Calculated properties

r2SCAN meta-GGA predicts that interstitial Al in amorphous SiO2 (charge 0, mean over cells' lowest sites) (remark: this method missed its lab check; a learned potential made the glass) has a nearest-neighbour distance from Al of 1.71 angstrom.
r2SCAN meta-GGA gives Al substituting for Ga at an a-type threading edge dislocation (TED) in GaN (space group P63mc, hexagonal) (Burgers vector 1/3⟨11-20⟩, line along [0001], glide plane (1-100), core structure: 5/7 ring, one defect per 10.4 Å of line) a shortest bond length of Al at the dislocation core in the 0 charge state of 1.84 angstrom, a net atomic charge of Al at the dislocation core from Löwdin population analysis, charge state 0 of 1.12 e, a separation between the most favourable binding site and the centre of the dislocation core in charge state 0 of 4.7 angstrom and a ΔV/V (Voronoi) of its most favorable site in the clean core (q = 0) of -6.9 %.
r2SCAN meta-GGA predicts that interstitial aluminum atom at the Frank partial dislocation bounding an extrinsic stacking fault in Si (space group Fd-3m, cubic) (Burgers vector 1/3⟨111⟩, line along ⟨110⟩, fault plane (111), core structure: 5/7 ring, with every atom fourfold, one defect per 15.4 Å of line) has a distance between aluminum and its closest atom in the bulk, charge +1 of 2.48 angstrom and a Löwdin atomic charge on Al in the bulk (q = +1) of 0.24 e.